Calculated properties

AgMnCrCl6 [P-31c] by r2SCAN+U => EFG tensor eigenvalue V<sub>zz</sub> for Cr 0.018 ×10²¹ V/m², EFG asymmetry parameter η at the Cr site 0.00, size of the Cr NMR quadrupolar coupling C<sub>Q</sub> 0.065 MHz, position of the highest-frequency peak in the chromium NQR spectrum 0.033 MHz, EFG tensor eigenvalue V<sub>zz</sub> for Cl -11.4 ×10²¹ V/m², EFG asymmetry parameter η at the Cl site 0.86
H<sub>2</sub>SY<sub>2</sub> [P-3m1, trigonal] by r²SCAN => EFG tensor eigenvalue V<sub>zz</sub> for Y -0.45 ×10²¹ V/m², EFG asymmetry parameter η at the Y site 0.00, EFG tensor eigenvalue V<sub>zz</sub> for H 0.06 ×10²¹ V/m², EFG asymmetry parameter η at the H site 0.00, size of the H NMR quadrupolar coupling C<sub>Q</sub> 0.0044 MHz, position of the highest-frequency peak in the hydrogen NQR spectrum 0.0033 MHz
InMgSn<sub>2</sub>Sr [I-4m2, tetragonal] by r²SCAN => EFG tensor eigenvalue V<sub>zz</sub> for Sr 2.58 ×10²¹ V/m², EFG asymmetry parameter η at the Sr site 0.00, size of the Sr NMR quadrupolar coupling C<sub>Q</sub> 19.0 MHz, position of the highest-frequency peak in the strontium NQR spectrum 3.17 MHz, EFG tensor eigenvalue V<sub>zz</sub> for Mg -0.27 ×10²¹ V/m², EFG asymmetry parameter η at the Mg site 0.00
Ba<sub>2</sub>Ga<sub>3</sub>PdPt<sub>4</sub> [P-4m2, tetragonal] by r²SCAN => EFG tensor eigenvalue V<sub>zz</sub> for Ba -0.83 ×10²¹ V/m², EFG asymmetry parameter η at the Ba site 0.43, size of the Ba NMR quadrupolar coupling C<sub>Q</sub> 4.72 MHz, position of the highest-frequency peak in the barium NQR spectrum 2.43 MHz, EFG tensor eigenvalue V<sub>zz</sub> for Pd -0.87 ×10²¹ V/m², EFG asymmetry parameter η at the Pd site 0.00